First-principles data

| crystal | space group | functional | remark | result |
|---|---|---|---|---|
| CdZn6Se7 | R3m | PET-OMat-S (machine-learned potential) | - | Hill shear modulus 24.74 GPa; Hill-averaged Young's modulus 64.31 GPa; second-order elastic constant C11 91.22 GPa; second-order elastic constant C12 36.30 GPa; second-order elastic constant C13 31.23 GPa; second-order elastic constant C33 101.9 GPa |
| Ag9Cu | P4/m | GFN1-xTB (tight binding) | without LO-TO splitting | highest optical phonon frequency at Γ 163 cm-1 |